Calculated properties

Pt8Zr (I4/mmm)
functional: r²SCAN
elastic modulus c11: 377 GPa
elastic modulus c12: 171 GPa
elastic modulus c13: 215 GPa
elastic modulus c33: 335 GPa
elastic modulus c44: 107 GPa
elastic modulus c66: 62.7 GPa

InAuSe2 (P-1)
functional: r2SCAN+rVV10
elastic modulus c24: -6.4 GPa
elastic modulus c25: -4.5 GPa
elastic modulus c26: 12.9 GPa
elastic modulus c34: 1.3 GPa
elastic modulus c35: 3.5 GPa
elastic modulus c36: 2.9 GPa

Zn3TeSe2 (Cc)
functional: r2SCAN+rVV10
elastic modulus c46: -10.1 GPa

Zn7S2O18H10 (P-1)
functional: r²SCAN
elastic modulus c44: 31.8 GPa
elastic modulus c55: 25.7 GPa
elastic modulus c66: 21.7 GPa
elastic modulus c14: -8.2 GPa
elastic modulus c15: 6.4 GPa
elastic modulus c16: 5.7 GPa